Calculated properties

## Cs2In2(Te4O10)(TeO3)2 (P-1)
hybrid DFT (HSE06) results
computed smallest direct gap: 4.50 eV

## bismite (Bi2O3)
PBE+D3 results
computed smallest direct gap: 2.44 eV
measured: Bi2O3 (β, tetragonal, P-421c): band gap 2.58 eV